DFT results

According to r2SCAN meta-GGA, a (001)-oriented surface of KBiP₂S₆ (P2₁) (terminated by a half-occupied layer of K over S, from the bulk band edges) has an ionization potential of 4.95 eV.

According to r2SCAN with HSE06 band edges, Sr2VN3 (C2/c) has a n type limit below conduction band of -0.89 eV.